tetragonal Rh<sub>3</sub>Pt<sub>12</sub>Cu (P4/mmm, No. 123) was studied in PET-OMat-S (machine-learned potential), where its polycrystalline shear modulus in the Voigt-Reuss-Hill approximation equals 68.08 GPa, its isotropic Young's modulus in the Voigt–Reuss–Hill (VRH) scheme equals 185.9 GPa, its stiffness matrix element C11 equals 295.2 GPa, its stiffness matrix element C12 equals 200.3 GPa, its stiffness matrix element C13 equals 197.8 GPa and its stiffness matrix element C33 equals 291.8 GPa.
V<sub>Pt</sub> (q = 0) (next to 4 Mg, 4 Pt and 4 Zr) in tetragonal Mg<sub>2</sub>ZrPt<sub>3</sub> (P4/mmm, No. 123) (24-atom supercell) was studied in HSE06 hybrid DFT, where its N(E) within ~0.4 eV of E<sub>F</sub> equals 0.406 states/eV per atom.
LaPdSb2 (P4/nmm) was studied in PET-MAD-S 1.6 (machine-learned potential), where its cell volume per atom equals 25.7 Å^3/atom.
The (11-20) surface of NiAl5 (P-3m1) (8.4 Å film) was studied in r2SCAN meta-GGA, where its N(E) within ~0.2 eV of E<sub>F</sub> equals 0.413 states/eV per atom.
Within DFT-LDA, S substituting for Ge in GeAs2Te4 (R-3m) (1 in 4) (remark: doubtful: it includes the strain energy of another functional's geometry) is found to have a substitution energy E<sub>sub</sub> of 0.75 eV.
Au<sub>Ge</sub> in tetragonal FeGe<sub>2</sub> (I4/mcm, No. 140) (substituted fraction x = 1/16) was studied in DFT (PBEsol), where its a-axis lattice constant equals 5.852 Å, its unit-cell edge length c equals 4.869 Å, its average bond length at the dopant site (15 nearest neighbors) equals 2.883 Å and its relative change in mean atomic volume equals 1.371 %.
The (110) surface of AuZnGe (F-43m) (4.3 Å film) was studied in DFT (PBEsol), where its WF equals 4.64 eV.
Within rVV10, a neutral Ga vacancy (site 1 of 2) in In2GaSe2S (P3m1) (36-atom cell) is found to have a theoretical energy separation between the highest filled and lowest empty states of 0.000 eV.